DFT results

Crystal; Case; Method; Remark; Initial-state Ge 2p core-level shift ΔE_B with respect to the perfect crystal for the atom at 2.6 Å from the defect centre [eV]; Average change in germanium 2p binding energy from its perfect-crystal value for 2 atoms 2.7 Å from the defect center (initial-state approximation) [eV]; Average change in germanium 2p binding energy from its perfect-crystal value for 3 atoms 3.1 Å from the defect center (initial-state approximation) [eV]; Average change in germanium 2p binding energy from its perfect-crystal value for 2 atoms 3.9 Å from the defect center (initial-state approximation) [eV]; Initial-state Ge 2p BE shift vs. pristine bulk (2-atom average, 4.1 Å from defect center, 3rd highest value of 3 site types there) [eV]; Initial-state Ge 2p BE shift vs. pristine bulk (2-atom average, 4.1 Å from defect center, 2nd highest value of 3 site types there) [eV]
diamond-cubic Ge; defect pair of a monovacancy and an arsenic substitutional (V_Ge–As_Ge), defect charge -1, lattice constants taken from experiment; r2SCAN; "such values missed their lab check; the ground state's spin is unsure; one k-point can split like atoms by about 0.3 eV"; -0.79; -0.01; -0.04; -0.02; -0.40; -0.30